PbSiC2 (No. 156)
functional: PW91
remark: doubtful: it includes the strain energy of another functional's geometry
ΔHf: 0.90 eV per atom

Ca6ZnCoTi2O12 (No. 155)
functional: LDA
remark: doubtful: it includes the strain energy of another functional's geometry
ΔHf: -3.05 eV per atom

TiNbCN (No. 123)
functional: PBE
ΔHf: -1.07 eV per atom

TaNbIr2 (No. 123)
functional: r2SCAN
remark: doubtful: it includes the strain energy of another functional's geometry
ΔHf: -0.60 eV per atom

CuIn2 (Fm-3m)
functional: LDA
ΔHf: -0.06 eV per atom

Cu2SnS3 (No. 8), ordered Cm structure
functional: r2SCAN
ΔHf: -0.36 eV per atom
experiment: Cu2SnS3 (phase not stated): formation enthalpy -263.79 kJ/mol (298 K, from measured reaction enthalpy plus reference data)

RuFe4 (Fmmm)
functional: MACE-MPA-0 (machine-learned potential)
ΔHf: 0.11 eV per atom

Pb5SeTe4 (No. 139)
functional: PBEsol
ΔHf: -0.39 eV per atom

CoNiB (Fmmm)
functional: PBEsol
ΔHf: -0.32 eV per atom

ZnSiN2 (P-6m2)
functional: revTPSS
remark: doubtful: it includes the strain energy of another functional's geometry
ΔHf: 0.43 eV per atom

Sn5OS4 (I4/mmm)
functional: LDA
ΔHf: -0.51 eV per atom

In2MnSnTe4 (No. 121)
functional: PBE
remark: doubtful: it includes the strain energy of another functional's geometry
ΔHf: -0.13 eV per atom